crystal, symmetry, system, functional, remark, result
gas-phase dissociative ionization e⁻ + MoCl4(NMe2) → MoCl3(NMe2) + Cl⁺ + 2 e⁻, -, -, PBE0-D3(BJ)//ωB97X-D3(BJ), not checked against measurements, thermochemical reaction threshold ΔE(0 K) 15.31 eV
zinc-blende AlP, F-43m, Mo on Al's site, DFT-r2SCAN, this charge state isn't settled, "shortest Mo–P separation, defect charge 0 2.42 angstrom; displacement of Mo from the lattice site in charge state 0 0.06 angstrom; shortest Mo–P separation, defect charge -1 2.35 angstrom; displacement of Mo from the lattice site in charge state -1 0.01 angstrom"
GaAs (gallium arsenide), -, "copper-for-gallium substitution, lowest-energy structure taken separately for each charge", DFT-r2SCAN, -, isotropic elastic dipole in charge state -2 with the Fermi level at the VBM (positive for lattice expansion) -1.9 eV
reaction cyclo[CH(SiH3)CHCHCHCH]* → (Cp)* + SiH3* on Sc/Si-terminated ScSi(010) (axes c < a < b), -, -, rev-vdW-DF2, not checked against measurements; the program warned about an electronic state, "reaction energy E_rxn, non-interacting separate adsorbates -0.82 eV"
"W (110), bare", -, "HfCl4 adsorbed on a full inhibitor layer of C6H6 (bound by C6H6 → C6H5* + ½ H2; 2.7 per nm²), lateral cell area: 1.48 nm²", transition-state theory on r2SCAN+rVV10, not checked against measurements; with estimated vibrations, "Arrhenius desorption activation energy of the intact molecule at 250 °C 0.57 eV; log10 of the prefactor of molecular desorption in s⁻¹ at 250 °C 17.8; 150 °C rate constant for desorption as the intact molecule, as log10(k/s⁻¹) 11.0; 250 °C rate constant for desorption as the intact molecule, as log10(k/s⁻¹) 12.3"
a-In-Zn-O (cation ratio In:Zn = 1:3), -, "O atom (neighbours Zn at 1.98 Å (which has 4 O), In at 2.12 Å (5 O), In at 2.13 Å (5 O), In at 2.31 Å (6 O)), pristine structure from quench run 2, 1 eV line broadening, absolute energy scale set by the measured peak of ZnO", LAK with a full core hole on r2SCAN geometries, not checked against measurements; a learned potential made the glass, maximum cross-section σ_max of the 1st of 4 O K-edge absorption peaks 0.82 Mb; O K-edge XAS peak cross-section (peak 2 of 4) 0.79 Mb; oxygen K-edge X-ray absorption cross section at peak 3 of 4 0.49 Mb; photoabsorption cross-section σ at O K-edge peak 4 of 4 0.38 Mb
α-quartz SiO2(0001) with 9.7 geminal silanols per nm², -, "etch step (*O)SiF3 + H2S(g) → *OH + SiF3(SH)(g) (H2S breaking the last Si-O back bond; once the site has reacted with 1 HF), 1.44 nm² cell", RPBE//r2SCAN+rVV10, not checked against measurements, energy of adsorption before reaction (negative = favourable) -0.04 eV; E_rxn (non-interacting products minus non-interacting reactants) -0.27 eV; adsorbed product complex energy with respect to the isolated reactants 0.29 eV; E_des of the gaseous product -0.56 eV
α-tellurium dioxide, P41212, "hydrogen-for-oxygen substitution, chemical potentials referenced to the elemental phases", rev-vdW-DF2 with HSE06 band edges, not checked against measurements, E_form (EF at midgap) 2.48 eV; equilibrium charge state for a mid-gap Fermi level 1 e
B82-Zr2Al, P63/mmc, relaxed using the r2SCAN functional, LAK, -, vF (Fermi-surface average) 3.94 ×10⁵ m/s
antipolar Pbca polymorph of Hf0.5Zr0.5O2 co-substituted with gadolinium (6.25% of metal sites) and scandium (6.25% of metal sites) and compensated by oxygen vacancies (3.12% of oxygen sites), -, "cell and ions relaxed to zero stress, single Hf14Zr14Gd2Sc2O62 SQS cell", DFT-PBEsol, not checked against measurements; the polar phase is strongly distorted, total energy difference with respect to the polar Pca2_1 polymorph -0.8 meV per formula unit
gas-phase EI fragmentation pathway LaO(OH) + e⁻ → [LaO]⁺ + OH + 2e⁻, -, -, ωB97M-V//ωB97X-D3(BJ), not checked against measurements, thermochemical reaction threshold ΔE(0 K) 9.91 eV
a-Ga-Zn-O (cation ratio Ga:Zn = 1:5), -, "Zn atom (bonded to 3 O; to 4 O without the defect; 3.64 Å from the defect) at interstitial H (charge -1; as a hydroxyl; nearest metals Zn at 2.4 Å, Zn at 2.4 Å, Zn at 2.6 Å, Zn at 2.6 Å and Zn at 3.3 Å)", LAK on r2SCAN geometries, "such values missed their lab check; a learned potential made the glass; it may ionize in a larger cell; metals trap two of the electrons, and in HSE06 such forms are almost never as stable as charge +1; includes a lasting rearrangement of the glass", C_Q (e²qQ/h) of ⁶⁷Zn 20.3 MHz
"aqueous conversion of [Cd(HO2)2(H2O)4] (octahedral, singlet, ligand bound by 2 O, protonated at O ×2) to [Cd(HO2)2(H2O)3] (square pyramidal, singlet, ligand bound by 2 O, protonated at O ×2)", -, "balanced by liquid water; ligand, in any protonation state: peroxide", r2SCAN-D4/SMD//B3LYP-D4 with no outer waters, not checked against measurements, change in standard Gibbs free energy at 25 °C -3.0 kJ/mol
amorphous InGaZnO4 with a low mass density of 5.24 g cm⁻³, -, "In atom (with a share of the trapped electrons; neighbours O at 2.17, 2.23, 2.25 and 2.35 Å; nearest metal Ga at 2.70 Å; 1.94 Å from the defect) at an O vacancy (charge 0; the missing O was bonded to 1 In, 1 Ga and 1 Zn; nearest metals Ga at 1.5 Å, In at 1.9 Å, Zn at 3.0 Å, Zn at 3.4 Å and Zn at 3.7 Å)", LAK ΔSCF on r2SCAN geometries, not checked against measurements; a learned potential made the glass, ΔEB(In 3d) with respect to the pristine-film In average 0.22 eV
*RuHF4 → *RuF4 + *H over Ru(0001), -, -, r2SCAN+rVV10//rev-vdW-DF2, the same calculation in rev-vdW-DF2 missed its lab check; further bonds break past the saddle, forward activation barrier from the adsorbed reactant 0.20 eV
Ge–H bond cleavage in the germanium cluster model GeH(GeH3)2-H by OH⁻ in aqueous solution, -, "1 further explicit water, etchant at 1 mol/L, direct path with no adduct", ωB97M-V/SMD//B3LYP-D4, "this method missed its lab check; with so few waters the separated reactants lie too high, so the etchant seems too reactive", "reactant complex (RC) electronic energy relative to infinitely separated reactants -15.7 kJ/mol; electronic energy of the reaction intermediate (bond broken, new group bound to the centre) relative to the isolated reactants 51.7 kJ/mol; second-step (H transfer) transition-state electronic energy relative to the reactants at infinite separation 67.2 kJ/mol; electronic energy of the post-reaction complex with respect to the separated reactants -1.0 kJ/mol"